GGA-PBEsol predicts that Ir2S3 (space group Pbcn, No. 60) has an E_f of -0.47 eV per atom. Measurements on it find a formation enthalpy of -234 kJ/mol.

BLYP gives As2BaMn2 (space group I4/mmm, No. 139) a mean atomic volume of 24.0 Å^3/atom.